DFT results

Task: estimate the HSE result for the neutral Mo vacancy (V$_{Mo}$) in WMoRh$_2$ (space group Pmm2) (supercell of 32 atoms).
Answer: DOS within ~0.4 eV of E$_F$ 0.645 states/eV per atom

Task: estimate the GGA-PBEsol result for a substitutional O impurity at the B site (O$_{B}$) (9-fold site) in Ta$_3$B$_4$ (space group Immm) (1 out of 20).
Answer: energy of substitution -0.2 eV

Q: What does r²SCAN give for a neutral I-on-C antisite in Ba2CN2I2 (space group C2/m) (28-atom cell)?
A: The total magnetization of the cell is 1 Bohr magnetons and the largest single-site spin moment (m$_{max}$) is 0.314 Bohr magnetons.

Task: estimate the r²SCAN result for SnSi$_8$C (space group Cm).
Answer: bulk modulus 98 GPa

Task: estimate the r²SCAN result for a substitutional Zn impurity at the Al site (Zn$_{Al}$) (10-fold site) in NiAl$_2$ (space group I4/mmm) (1 out of 20).
Answer: energy of substitution 0.9 eV

Task: estimate the TM result for the MgZr$_4$Cu (101) surface (space group P4/mmm) (12.1 Å thick) (remark: doubtful: it includes the strain energy of another functional's geometry).
Answer: surface energy per unit area 2.1 J m⁻²

Task: estimate the r²SCAN result for a neutral Rh-on-P antisite in BaRh2P2 (space group I4/mmm) (25-atom cell).
Answer: mean outward relaxation of the nearest neighbours around the defect -0.076 angstrom and maximum atomic displacement in the host lattice 0.363 angstrom

Task: estimate the vdW-DF result for a substitutional Zn impurity at the Ge site (Zn$_{Ge}$) in spinel Ni$_2$GeO$_4$ (1 out of 4).
Answer: total magnetization of the cell 14 Bohr magnetons and largest single-site spin moment (m$_{max}$) 1.508 Bohr magnetons